DFT results

compound  symmetry  theory  remark  E_form [eV atom⁻¹]
ordered Hf0.5Zr0.5Se1.75Te0.25  Cm  optB88-vdW  doubtful: it includes the strain energy of another functional's geometry  -1.38